Calculated properties

Formula & Symmetry & Functional & Remark & Formation energy referenced to the P2/m phases of NbSnS4 and NbSnSe4 [meV atom⁻¹] \\
\hline
monoclinic NbSnSe3S & Pm & MACE-MPA-0 (machine-learned potential) & doubtful: it includes the strain energy of another functional's geometry & -18.48 \\